Calculations on Sm substituting for Ca in Al14Ca11O32 [No. 5] (Wyckoff 4c, x = 0.13, y = 0.36, z = 0.39) with r2SCAN with HSE06 band edges (remark: 4f levels left out) yield a (+/0) level relative to the valence band maximum of 4.89 eV and a (+/0) level's depth below the conduction band minimum of 0.00 eV.